Sc$_2$VRe$_3$ (R$\bar{3}$m) | r2SCAN meta-GGA | density: 11.46 g cm⁻³ | energy above the lowest-energy combination of other phases: -7 meV/atom | atomisation energy per atom: 6.24 eV/atom | density of states at the Fermi energy: 0.58 per eV per atom
MgNi$_4$Pt (F$\bar{4}$3m) | r2SCAN meta-GGA | density: 10.21 g cm⁻³ | energy above the lowest-energy combination of other phases: 162 meV/atom | atomisation energy per atom: 4.48 eV/atom | density of states at the Fermi energy: 0.90 per eV per atom
Mg$_2$HgTe$_3$ (Cc) | r2SCAN meta-GGA | density: 5.11 g cm⁻³ | energy above the lowest-energy combination of other phases: 11 meV/atom | atomisation energy per atom: 2.54 eV/atom
RbV$_3$O$_8$ (P2$_1$/m) | r2SCAN meta-GGA | density: 3.66 g cm⁻³ | energy above the lowest-energy combination of other phases: -9 meV/atom | atomisation energy per atom: 5.65 eV/atom
AgCl$_2$ (silver dichloride) (C2/m) | r2SCAN+rVV10 | density: 4.14 g cm⁻³ | energy above the lowest-energy combination of other phases: 7 meV/atom | atomisation energy per atom: 2.50 eV/atom
Rb2InTe2 (P21/c) | r2SCAN+rVV10 | density: 4.21 g cm⁻³ | energy above the lowest-energy combination of other phases: 28 meV/atom | atomisation energy per atom: 2.83 eV/atom
CuIn2AsTe2 (I-4m2) | r2SCAN+rVV10 | density: 5.90 g cm⁻³ | energy above the lowest-energy combination of other phases: 2 meV/atom | atomisation energy per atom: 3.25 eV/atom
Mg$_2$CdSeS$_2$ (Cmc2$_1$) | r2SCAN meta-GGA | density: 3.42 g cm⁻³ | energy above the lowest-energy combination of other phases: 41 meV/atom | atomisation energy per atom: 3.49 eV/atom
Nb$_2$B$_3$ (Cmcm) | r2SCAN meta-GGA | density: 7.18 g cm⁻³ | energy above the lowest-energy combination of other phases: -7 meV/atom | atomisation energy per atom: 7.08 eV/atom | density of states at the Fermi energy: 0.27 per eV per atom
Ca3Ni8Pt (R-3m) | r2SCAN meta-GGA | density: 7.42 g cm⁻³ | energy above the lowest-energy combination of other phases: -6 meV/atom | atomisation energy per atom: 4.35 eV/atom | density of states at the Fermi energy: 0.64 per eV per atom
LiScW$_2$O$_8$ (lithium scandium tungstate) (C2/c) | r2SCAN+rVV10 | density: 6.79 g cm⁻³ | energy above the lowest-energy combination of other phases: -41 meV/atom | atomisation energy per atom: 6.54 eV/atom
Na3Ta12O31 (Pm) | r2SCAN meta-GGA | density: 7.70 g cm⁻³ | energy above the lowest-energy combination of other phases: 49 meV/atom | atomisation energy per atom: 7.04 eV/atom | density of states at the Fermi energy: 0.01 per eV per atom
LaOS (Cmce) | r2SCAN+rVV10 | density: 5.35 g cm⁻³ | energy above the lowest-energy combination of other phases: -1 meV/atom | atomisation energy per atom: 6.33 eV/atom
Y$_4$SiSe$_3$ (I4/mmm) | r2SCAN meta-GGA | density: 5.30 g cm⁻³ | energy above the lowest-energy combination of other phases: -2 meV/atom | atomisation energy per atom: 5.43 eV/atom | density of states at the Fermi energy: 0.34 per eV per atom
Nd$_6$MgS$_8$ (Fm$\bar{3}$m) | r2SCAN+rVV10 | density: 5.16 g cm⁻³ | energy above the lowest-energy combination of other phases: 17 meV/atom | density of states at the Fermi energy: 0.22 per eV per atom
Y$_4$Mg$_3$Ir$_2$ (P2/m) | r2SCAN meta-GGA | density: 5.99 g cm⁻³ | energy above the lowest-energy combination of other phases: 42 meV/atom | atomisation energy per atom: 4.47 eV/atom | density of states at the Fermi energy: 0.71 per eV per atom